Computed values

r2SCAN predicts that amorphous Ge26Si23Te51 (remark: a learned potential made the glass) has a static dielectric constant of 18.0. r²SCAN with HSE06's shift gives a-Sb40Te39Se21 (remark: a learned potential made the glass) a refractive index at 1550 nm of 4.355. r²SCAN with HSE06's shift gives a-Hf0.61La0.39O0.921N0.589 (remark: a learned potential made the glass) a calculated Tauc gap of 3.47 eV and a refractive index at 633 nm of 2.340. r²SCAN with HSE06's shift predicts that a-Ge33Te49S18 (remark: a learned potential made the glass) has a refractive index at 1550 nm of 3.754. r²SCAN+rVV10 gives amorphous 70.5ZrO2·13.6Nb2O5·15.9HfO2 (remark: a learned potential made the glass) a density of 5.849 g/cm³, a Young's modulus of 130 GPa, a mean coordination of the cations of 6.44, a mean bond length of 2.100 Å and a formation energy of -3.46 eV/atom. r²SCAN+rVV10 predicts that a-Hf0.69Si0.25Al0.06O1.384N0.39 (remark: a learned potential made the glass) has a density of 7.757 g/cm³, a Young's modulus of 144 GPa, a mean coordination of the cations of 5.53, a mean bond length of 2.030 Å and a formation energy of -3.02 eV/atom. r2SCAN predicts that amorphous 83TiO2·10.5La2O3·6.4Nb2O5 (remark: a learned potential made the glass) has a static dielectric constant of 29.9. r²SCAN+rVV10 gives amorphous 60SnO2·11.2Al2O3·22.4SiO2·6.5In2O3 (remark: a learned potential made the glass) a density of 5.314 g/cm³, a Young's modulus of 124 GPa, a mean coordination of the cations of 5.32, a mean bond length of 1.977 Å and a formation energy of -2.20 eV/atom.